Computed values

We ran PBE on monoclinic NbHfO₄ (space group Pc) and found that its density of states within about 0.4 eV of the Fermi energy is 0.404 states/eV per atom. When monoclinic VZrSe₄ (space group Pc) is calculated with LDA, the density of states within about 0.4 eV of the Fermi energy is 0.386 states/eV per atom, the spin polarization P close to the Fermi level is 69.87 % and the highest spin magnetic moment among all atomic sites is 1.465 Bohr magnetons.